First-principles data

Within r2SCAN + SOC, K3ScSb2O6 (No. 164) is found to have a valence spin splitting of 0.00 meV, a valence spin splitting coefficient α of 0.00 eV Å, a conduction spin splitting of 0.00 meV and a conduction spin splitting coefficient α of 0.00 eV Å.
Within r2SCAN+rVV10 shifted to the HSE06 gap, W3Se2S4 (No. 156) is found to have a calculated onset above band gap of 0.68 eV, an onset of direct absorption at 10 per μm of 2.35 eV, a direct absorption at 589 nm of 4.4 per μm and an efficiency of an ideal solar cell 0.5 μm thick by direct absorption of 13.9 %.
La2YSn7 (No. 65) was studied in DFT-r2SCAN, where its states at Fermi level with spin-orbit coupling equals 0.37 per eV per atom.
RbEu(SeO4)2 (No. 12) was studied in DFT-r2SCAN, where its mean Bader basin volume (Rb) equals 27.9 Å³, its mean Bader basin volume (Eu) equals 15.7 Å³, its mean Bader basin volume (Se) equals 8.6 Å³ and its mean Bader basin volume (O) equals 18.6 Å³.